Simulation summary

Pt5Gd3 in P-62m / r²SCAN / average volume per atom 20.6 Å^3/atom
ZnAg2Ba4 in I4/mmm / r²SCAN / average volume per atom 38.6 Å^3/atom
AuHf7C5 in Cmcm / r²SCAN / average volume per atom 14.4 Å^3/atom
C14H12ClIN2O3 in P-1 / r2SCAN+rVV10 / average volume per atom 10.8 Å^3/atom